According to an optimally tuned hybrid with spin-orbit coupling, orthorhombic scandium molybdate has a calculated band gap of 6.21 eV.
At the the Boltzmann equation for a metal (r2SCAN, scaled by Ziman's formula, with PBEsol's spin-orbit correction) level, TaNbWMo (space group F-43m) (spin-orbit: if heavy) shows a phonon-limited resistivity at 77 K by Ziman's formula in r2SCAN, with any correction for spin-orbit coupling of 0.69 μΩ cm.
According to HSE06, Li$_2$O (lithium oxide) (space group P4$_2$/mnm) (temperature: 300, grain: 20) has a lattice thermal conductivity along c at 300 K by the Boltzmann equation in HSE06 of 29.71 W/(m K).
At the PBEsol level, Hf2B2N (space group R-3m) shows a volume of 10.4 Å³/atom.